Computed values

r2SCAN+D3(BJ) run on α-quartz SiO₂ (P3₂21) (remark: doubtful: it includes the strain energy of another functional's geometry) finished: ΔE (vs. Cc phase) = -19.73 meV atom⁻¹
DFT (LDA) run on cubic Ga₄PN₃ (P-43m), at 15 GPa finished: average volume per atom = 12 Å^3/atom
SevenNet-l3i5 (machine-learned potential) run on rhombohedral Ca₄ZrO₆ (R-3c) (remark: without LO-TO splitting) finished: maximum zone-center phonon frequency (no LO-TO splitting) = 653 cm-1
DFT-PBE run on tetragonal Pb₂ZrSnO₆ (I4/m) finished: hole eff. mass (directional harmonic avg.) = 0.834 m_e
Tersoff (force field) run on rhombohedral ordered Ge₀.₁₂₅Si₀.₈₇₅ (R3), +1.6% biaxial strain in the (0001) plane finished: energy difference ΔE with respect to the unstrained lattice = 4.616 meV atom⁻¹, mean biaxial stress (tension positive) = 2.459 GPa
DFT (r2SCAN) run on SnSi2 (Fm-3m) (remark: doubtful: it includes the strain energy of another functional's geometry) finished: ΔHf = 0.9 eV/atom
RPBE run on orthorhombic PbZrO₃ (Amm2), +3% biaxial strain in the (100) plane, other dimensions held finished: calculated Eg = 2.8 eV
PET-OMat-S (machine-learned potential) run on orthorhombic HfSnO₄ (Cmmm), -1% uniaxial strain along [001] finished: average volume per atom = 13 Å^3/atom